Simulation summary

N2 S1 Zr2 [#194], (0001) facet, top layer a half-occupied layer of S, then Zr by r²SCAN => tensile surface stress τ averaged over in-plane directions -0.6 N/m